Simulation summary

Crystal & Space group & Functional & Mass per unit volume [g/cm^3] & Energy relative to competing phases [meV per atom] & E$_{coh}$ per atom [eV per atom] \\
\hline
Ca$_2$PbO$_4$ & Pbam, orthorhombic & r²SCAN & 6.04 & -41 & 4.98 \\